At the r²SCAN level, Cl$_{C}$ in NbTiCN (No. 160) (14.3% Cl-doped) shows a DOS within ~0.4 eV of E$_F$ of 0.403 states/eV per atom.
According to PET-OMat-S (machine-learned potential), the (11-20) surface of In2CS (R3m) (9.6 Å film) has an E$_{surf}$ of 0.70 J/m2.
According to rSCAN, the (0001) surface of hcp Fe (P63/mmc) (3.8 Å film) (remark: doubtful) has a DOS within ~0.2 eV of E$_F$ of 1.873 states/eV per atom.
According to PBE+D3(BJ), Nb$_{Ta}$ in WTaS$_3$Se (No. 156) (on 1 of 4 sublattice sites) has a substitutional energy of -0.09 eV.
At the GGA-PBE level, the (0 1 0) surface of ordered Mg$_{0.25}$Zn$_{0.75}$O (No. 38) (d$_{slab}$ = 11.9 Å) shows an electron affinity χ of 5.80 eV.
At the GGA-PBEsol level, the (0 1 0) surface of indium gallium aluminum arsenide (InGa$_3$AlAs$_5$) (No. 44) (d$_{slab}$ = 6.1 Å) shows an average nearest-neighbour interatomic distance of 2.475 Å, a slab thickness d between the centres of the outermost atoms of 4.719 Å and a minimum distance between any two atoms of 2.442 Å.
At the GGA-PBE level, a sheet of TaSnS3Se (Pm) (1 layer) (remark: doubtful: it includes the strain energy of another functional's geometry) shows a ΔE$_f$ of -0.65 eV atom⁻¹.
According to GGA-PBEsol, Mg$_{Li}$ in indium lithium oxide (InLiO) (No. 123) (doped with 25% magnesium, biaxially strained by -1.5% in the ordered crystal's own (001) plane) has a lattice parameter a of 2.938 Å, a lattice parameter c of 4.669 Å, an average distance from the impurity site to the 4 nearest atoms of 2.041 Å and a lattice volume change on a per-atom basis of 4.643 %.
At the GGA-PBE level, the (11$\bar{2}$0) surface of scandium zinc indium oxide (ScZnInO$_4$) (No. 160) (d$_{slab}$ = 6.8 Å) shows a VBM depth below vacuum of 5.21 eV.
According to r2SCAN+D3(BJ)-ATM, vacancy-ordered double perovskite PtCs$_2$Br$_6$ has a mean atomic volume of 33.8 A^3/atom.
According to revPBE, the (11$\bar{2}$0) surface of potassium platinum silicide (K$_2$PtSi$_2$) (No. 164) (d$_{slab}$ = 8.6 Å) has an electron affinity χ of 3.41 eV.
According to PET-OMat-S (machine-learned potential), GeHfSn$_2$Si$_2$N$_8$ (No. 6) has a bulk modulus B$_0$ of 157 GPa.
At the GGA-PBEsol level, In$_{Pb}$ in matlockite PbFCl (25% In-doped, under -1.5% (001) epitaxial strain) (remark: doubtful) shows a total spin magnetic moment of the cell of 0.364 Bohr magnetons and a largest on-site spin moment of 0.117 Bohr magnetons.
At the rev-vdW-DF2 level, a sheet of 2H-WSSe (thickness 1 layer) (remark: doubtful: it includes the strain energy of another functional's geometry) shows a ΔE$_f$ of -0.68 eV atom⁻¹.
At the LDA level, the (11$\bar{2}$0) surface of 1T-PtTe$_2$ (d$_{slab}$ = 4.1 Å) shows a DOS within ~0.2 eV of E$_F$ of 0.533 states/eV per atom.
According to GGA-PBE, a (11-20) film of MoP (about 10 Å thick) has an E$_{vac}$ − E$_F$ of 4.56 eV.
According to rev-vdW-DF2, a sheet of ZrSSe (No. 12) (thickness 1 layer) has a hole conductivity effective mass (directional harmonic mean) of 0.209 mₑ.
At the GGA-PBEsol level, ordered Cd$_{0.25}$Zn$_{0.75}$O (No. 156) (at a (0001) biaxial strain of +0.75%) shows a lattice parameter a of 3.318 Å and a lattice parameter c of 10.84 Å.
According to GGA-PBEsol, the (1 1 0) surface of Cd$_3$SeS$_2$ (No. 36) (d$_{slab}$ = 18.8 Å) has an electron affinity χ of 4.61 eV.
According to LDA, the (11-20) surface of GaAl2PAs2 (P3m1) (7.9 Å film) (remark: doubtful: it includes the strain energy of another functional's geometry) has an E$_{surf}$ of 0.91 J/m2.
According to GGA-PBEsol, F$_{O}$ (site 3 of 3) in ordered Mg$_{0.6}$Zn$_{0.4}$O (No. 166) (on 1 of 20 sublattice sites) (remark: doubtful) has a substitutional energy of 1.18 eV.
According to GGA-PBE, the (1 0 0) surface of intermetallic LaNiGa$_2$ (No. 65) (d$_{slab}$ = 6.4 Å) has a DOS within ~0.2 eV of E$_F$ of 0.901 states/eV per atom.
At the LDA level, a sheet of InGaSe2 (P63mc) (2 layers) shows an energy of cleavage of 0.16 J/m2.
According to GGA-PBEsol, Ni$_{Cu}^{0}$ in L10 CuNi (No. 123) (periodic cell with 32 atoms) has a largest on-site spin moment of 0.418 Bohr magnetons.